Q: What does transition-state theory on rev-vdW-DF2//r²SCAN+rVV10 give for the reaction Ru(dmbd)(CO)3 → Ru(CO)3* + dmbd* (Ru(dmbd)(CO)3 = tricarbonyl(2,3-dimethylbutadiene)ruthenium) at a full inhibitor layer of butylphosphonic acid (bound by BuPO3H2 → PC4H10O3* + ½ H2; 5.6 per nm²) on clean TiN(100) surface (supercell area 1.78 nm², p_gas = 10 Pa) (remark: not checked against measurements; a structure isn't fully relaxed; a surface atom is drawn up, over an unknown barrier; from a constrained structure, not a true saddle; its electronic state is in doubt; the inhibitors move aside, over an unknown barrier; with estimated vibrations)?
A: The log10 of the rate constant of the reaction from the adsorbed state in s⁻¹ (250 °C) is -83.5.

Task: estimate the CCSD(T)//ωB97X-D3(BJ) result for H⁻ production by DEA to gas-phase GaH2Br with GaHBr as the neutral fragment (remark: not checked against measurements).
Answer: thermochemical threshold energy at 0 K 2.60 eV

Task: estimate the r²SCAN result for the Al(Ga)-O(i) associate in InGaZnO4 (P2/m) (no cation disorder, lowest-energy defect geometry at each charge) (remark: not checked against measurements).
Answer: relaxation volume (charge +1, Fermi level at the valence band top) 9.8 Å³ and relaxation volume (charge +1, Fermi level at the conduction band bottom) 13.0 Å³

Q: What does ωB97M-V//ωB97X-D3(BJ) give for the gas-phase oxidative addition Ru(CH3)Cp(CO) + SiH2Cl2 → RuH(SiHCl2)(CH3)Cp(CO) (remark: this method missed its lab check on transition metals' reaction enthalpies; the bond is only partly broken in the product)?
A: The reaction enthalpy at 298 K is -176.3 kJ/mol, the Gibbs energy of reaction at 100 °C and 1 bar is -102.9 kJ/mol, the Gibbs energy of reaction at 200 °C and 1 bar is -82.7 kJ/mol, the Gibbs energy of reaction at 300 °C and 1 bar is -62.6 kJ/mol and the Gibbs energy of reaction at 400 °C and 1 bar is -42.6 kJ/mol.

Task: estimate the HSE06 on r²SCAN geometries result for the metal atom (of those within 4 Å) whose 1s level changes most at interstitial H (charge +1) in a-In-Zn-O (cation ratio In:Zn = 1:5) (remark: such values missed their lab check; a learned potential made the glass; most sites include a lasting rearrangement of the glass).
Answer: size of the quadrupole coupling C_Q of ⁶⁷Zn (mean over 7 sites where that is Zn) 21.2 MHz, size of the quadrupole coupling C_Q of ⁶⁷Zn (lowest of 7 sites where that is Zn) 12.1 MHz, size of the quadrupole coupling C_Q of ⁶⁷Zn (highest of 7 sites where that is Zn) 50.8 MHz and scatter (1σ) of the size of the quadrupole coupling C_Q of ⁶⁷Zn (over 7 sites where that is Zn) 13.2 MHz

Q: What does ωB97M-V/SMD//B3LYP-D4 with 12 explicit outer waters give for aqueous [As(H3SiO4)(OH)2] (trigonal pyramidal, singlet, ligand bound by 1 O, protonated at O ×3; ligand, in any protonation state: silicate)?
A: The total intrinsic atomic orbital charge on the outer waters is 0.17 e.

Task: estimate the PBE0-D3(BJ) result for the gas-phase reaction Mo(iPrCp)2H2 + NH3 → Mo(iPrCp)H2(NH2) + iPrCpH (remark: not checked against measurements).
Answer: reaction enthalpy at 298 K 221.8 kJ/mol and reaction entropy at 298 K and 1 bar 75 J/(mol K)

Task: estimate the r²SCAN-D4/SMD//B3LYP-D4 result for HO2⁻ oxidation of the germanium–hydrogen bond of Ge(GeH3)F2-H, a cluster representing germanium, in aqueous medium (multistep oxidation in 1 M etchant with 3 extra explicit solvent waters) (remark: this method missed its lab check; ωB97M-V's barriers for Ge and SiGe are far above those from measured etch rates).
Answer: Gibbs energy barrier at 25 °C (largest rise from the reactants or any minimum reached first, even off the path) 73.4 kJ/mol and log10 of the Eyring rate per bond in s⁻¹ (25 °C, 1 mol/L of etchant) -0.1

Q: What does HSE give for cation-deficient wurtzite Al0.75Sc0.25N with 2.08% of cation sites vacant to compensate O on 6.25% of anion sites (zero pressure, one Al35Sc12N45O3 SQS)?
A: The static permittivity perpendicular to c (at fixed strain) is 8.71 and the static permittivity along c (at fixed strain) is 11.39.

Task: estimate the r²SCAN+rVV10 result for a free-standing (111) film of 3 cation layers cut from monoclinic (P21/c) Hf0.5Zr0.5O2 (Hf and Zr in alternate planes, with 4 H2O taken up on each face per 49 Å² cell) (remark: the same calculation in HSE06 missed its lab check; sensitive to the arrangement of H; the k-mesh can miss a band edge).
Answer: ionisation energy (from the bulk band edge, face with the higher vacuum level) 6.39 eV and ionisation energy (from the bulk band edge, face with the lower vacuum level) 6.28 eV

Q: What does ωB97M-V//PBE0-D3(BJ) give for the gas-phase reaction MoOCl3 + H2 → Mo(O)HCl2 + HCl (remark: not checked against measurements)?
A: The activation enthalpy at 298 K (one step, from separated reactants) is 95.9 kJ/mol, the Gibbs energy of activation at 298 K and 1 bar (one step, from separated reactants) is 131 kJ/mol, the Gibbs energy of activation at 500 K and 1 bar (one step, from separated reactants) is 155 kJ/mol and the Gibbs energy of activation at 700 K and 1 bar (one step, from separated reactants) is 179 kJ/mol.

Task: estimate the ωB97M-V//ωB97X-D3(BJ) result for the gas-phase dissociation Ga(CF3)3⁻ → Ga(CF3)2 + CF3⁻ (remark: not checked against measurements).
Answer: dissociation energy at 0 K 3.44 eV

Q: What does HSE give for H substituting for O in an orthorhombic Hf0.5Zr0.5O2 stack between TiN(111) electrodes with 5.6 nm⁻² excess O (distance to the outermost electrode plane 1.2 Å, interface 2, neighbours: 3 Ti, 1 Zr, sheet density 6.3×10¹³ cm⁻²) (remark: one site in one model; run without spin)?
A: The number of Bader electrons that the electrode gains from the defect is 0.37 and the Bader charge of the H atom is -0.78 e.

Task: estimate the RPBE on rescaled r²SCAN geometries result for the Al_Mo-N_i pair in Mo (Im-3m) (separated by 2.37 Å, 2 host atoms adjacent to both, 5 Mo around N, 108-site supercell) (remark: not checked against measurements; the interaction reaches far, so further shells and periodic images may matter).
Answer: binding energy (positive if they attract) -0.084 eV

Task: estimate the binary-encounter-Bethe (BEB) theory on Hartree-Fock orbitals with an ωB97M-V threshold result for gaseous In(tBu)3 (name: tris(tert-butyl)indium) (remark: not checked against measurements).
Answer: peak total electron-impact ionization cross section 36.8 Å² and electron energy at the peak of the ionization cross section 74 eV

Task: estimate the r²SCAN + transition-state theory result for an interstitial H2 molecule in amorphous In-Ga-Zn oxide (In:Ga:Zn = 2:1:3) (mean over sites beside voids) (remark: a learned potential made the glass; not checked against measurements).
Answer: log10 of the lowest-barrier hop's rate per second (charge 0, from H2 to one H on metal and a hydroxyl, at 100 °C) 6.3, log10 of the lowest-barrier hop's rate per second (charge 0, from H2 to one H on metal and a hydroxyl, at 250 °C) 8.0 and log10 of the lowest-barrier hop's rate per second (charge 0, from H2 to one H on metal and a hydroxyl, at 400 °C) 8.9

Task: estimate the r²SCAN+rVV10 result for R-type (parallel) bilayer InSe with the stacking sequence AbbA BccB (under a normal load of 8 GPa, stacking sequence read from the bottom, uppercase = anion) (remark: not checked against measurements).
Answer: valence band maximum relative to the vacuum above (at 0.19 of the way from Γ to K) -5.574 eV, share of the valence band maximum on layer 1 from the bottom 52 %, share of the valence band maximum on layer 2 from the bottom 48 %, conduction band minimum relative to the vacuum above (at Γ) -4.365 eV, share of the conduction band minimum on layer 1 from the bottom 43 % and share of the conduction band minimum on layer 2 from the bottom 57 %

Task: estimate the r²SCAN result for interstitial O next to interstitial O in bixbyite In2O3 (Ia-3) (charge 0).
Answer: Bader charge of In (mean over 2 atoms 2.9 Å from the defect's centre) 1.96 e, Bader charge of O (one atom 3.1 Å from the defect's centre) -1.28 e, Bader charge of O (one atom 3.2 Å from the defect's centre) -1.28 e, Bader charge of O (mean over 2 atoms 3.6 Å from the defect's centre) -1.28 e, Bader charge of O (mean over 2 atoms 3.7 Å from the defect's centre) -1.27 e and Bader charge of O (mean over 2 atoms 4.0 Å from the defect's centre) -1.29 e

Task: estimate the optB88-vdW//rev-vdW-DF2 result for CH2NH2(ads) on CoSi2(111) with Si termination (remark: the same calculation in rev-vdW-DF2 missed its lab check).
Answer: formation energy (against CH4(g), NH3(g) and H2(g)) 0.82 eV

Task: estimate the transition-state theory on HSE06-D3(BJ)//r²SCAN+rVV10 result for GaCl3 adsorbed on a-SiO2 slab with 4.1 surface OH per nm² (supercell area 1.45 nm², p_gas = 10 Pa) (remark: not checked against measurements; one patch of a glass that a learned potential made; the slab has a lower form).
Answer: log10 of the equilibrium fractional coverage by the intact molecule, ignoring reactions (250 °C) -0.6

Task: estimate the r²SCAN+rVV10 result for P42/nmc-phase Hf0.5Zr0.5O2 whose cation sites are 6.25% Y and whose O sites are 1.56% vacant, the vacancies compensating the dopant (in-plane lattice fixed to the polar phase's (001) plane at 0% biaxial strain, most stable orientation of this phase, one Hf15Zr15Y2O63 special quasirandom structure) (remark: the tetragonal cell is distorted, and is tetragonal only on average).
Answer: density 8.015 g/cm³ and effective polar phonon frequency 216 cm-1

Task: estimate the vdW-DF2 result for butanal adsorbed on Ru(0001), with a full layer of H in fcc hollows (coverage 0.99 per nm², intact) (remark: not checked against measurements; at best metastable, as a reacted form is lower in r2SCAN+rVV10).
Answer: adsorption energy (negative if bound) -0.41 eV

Task: estimate the optB88-vdW//r²SCAN+rVV10 result for the reaction [C2H3O2]* + Mo(CO)6 → [C2H3O2]Mo(CO)5* + CO at a full inhibitor layer of acetic acid (bound by AcOH + OH* → C2H3O2* + H2O; 5.4 per nm²) on amorphous Al2O3 with 7.2 OH per nm² (1.11 nm² cell) (remark: not checked against measurements; one patch of a glass that a learned potential made; the reference layer relaxed to a lower form; the slab has a lower form).
Answer: transition-state energy (relative to the separated reactants) 0.58 eV, activation barrier (from the adsorbed state) 1.27 eV, reaction energy (from the separated reactants to the adsorbed products) 0.01 eV and reaction energy (from the separated reactants to the separated products) 0.23 eV

Task: estimate the r²SCAN result for an In atom (bonded to 6 O at 2.06 to 2.27 Å) in amorphous In-Ga-Zn-O (In:Ga:Zn = 3:2:1) (melt-quench model no. 2, without defects) (remark: such values missed their lab check, which had only other elements; a learned potential made the glass; the sign means little, as η is near 1).
Answer: quadrupole coupling C_Q of ¹¹⁵In -236 MHz and field-gradient asymmetry η 0.90